Computed values

HISS predicts that the (010) surface plane of CsRbTlBi (Imm2, No. 44) (12.5 Å thick film) has a calculated band gap of 0.46 eV.

r²SCAN gives the (100) surface plane of Mg3MnO4 (I4/mmm, No. 139) (4.3 Å thick film) (remark: not the ground state) a magnetic moment of 0.62 μ_B/atom.